Compound & Symmetry & Case & Method & Total-energy difference E − E(ordered R-3m) [meV atom⁻¹] \\
\hline
Pb2SnCdTe4 & R3m, No. 160 & R3m site ordering, fraction of unlike pairs = 10% & GGA-PBEsol & -0.162 \\